DFT results

r2SCAN+rVV10 run on (001)-oriented SrRuO3/P4mm-BaTiO3/SrRuO3 heterostructure with SrO-terminated electrodes under short-circuit boundary conditions, 9 cation planes thick, ending in TiO2, cubic perovskite SrRuO3 strained to fit the film, abrupt single-domain model, polarity named as it started, at the interface that the polarization points away from (remark: not checked against measurements; the film lost most of its polarization as it relaxed) finished: area-normalised count of contacts from film titanium to electrode strontium = 25.4 per nm², shortest distance from a film titanium atom to an electrode strontium atom = 3.39 Å, avg. contact length, film Ti to electrode Sr = 3.39 Å, area-normalised count of contacts from film barium to electrode strontium = 6.4 per nm², shortest distance from a film barium atom to an electrode strontium atom = 3.90 Å, avg. contact length, film Ba to electrode Sr = 3.90 Å
r2SCAN+rVV10 run on a shorted capacitor of tetragonal (P4mm) PbTiO3 (001) between SrO-ended SrMoO3(001) electrodes, 17 cation planes thick, ending in TiO2, cubic perovskite SrMoO3 strained to fit the film, abrupt single-domain model, at the interface that the polarization points away from (remark: not checked against measurements) finished: area-normalised count of contacts from film titanium to electrode strontium = 26.6 per nm², shortest distance from a film titanium atom to an electrode strontium atom = 3.36 Å, avg. contact length, film Ti to electrode Sr = 3.36 Å, area-normalised count of contacts from film lead to electrode strontium = 6.6 per nm², shortest distance from a film lead atom to an electrode strontium atom = 4.05 Å, avg. contact length, film Pb to electrode Sr = 4.05 Å